DFT results

Ba$_4$AuBi$_2$As$_2$ (space group C2/m, No. 12) was studied in r²SCAN+rVV10, where its imaginary part of the interband dielectric function at 3 eV equals 12 and its imaginary part of the interband dielectric function at 5 eV equals 7.1.